Computed values

- tetragonal YHfRuAg [P4mm]: PBEsol wavenumber of the lowest-lying optical phonon at the Brillouin zone centre (negative if imaginary) 86.48 1/cm, ρ_ab (phonon-limited, 300 K) 23.44 micro-ohm cm, phonon-induced electrical resistivity in the c direction at room temperature 23.17 micro-ohm cm, electron-phonon coupling constant λ 0.408, electron mean free path (EMFP) at room temperature 5.532 nm
- orthorhombic ordered Ga0.5Al0.5P [Pmc2_1]: r2SCAN wavenumber of the lowest-lying optical phonon at the Brillouin zone centre (negative if imaginary) 81.48 1/cm, lattice thermal conductivity (κ_xx + κ_yy + κ_zz)/3 at room temperature 47.89 W/(m·K), isotopically pure lattice thermal conductivity κ_pure at room temperature, averaged over x, y and z 49.06 W/(m·K)